Within DFT (PBEsol), V7Mn5C4 (space group P4/mmm) is found to have a ΔE_f of -0.38 eV/atom.
Within r2SCAN meta-GGA, GeN2Zn2 (space group No. 1) (no spin) is found to have a ΔE_f of -0.22 eV/atom.
Mn13Pd7Zn (space group Imm2) was studied in r2SCAN meta-GGA, where its ΔE_f equals -0.36 eV/atom.
Within r2SCAN meta-GGA, LaCmAu2 (space group No. 194) is found to have a ΔE_f of -0.73 eV/atom.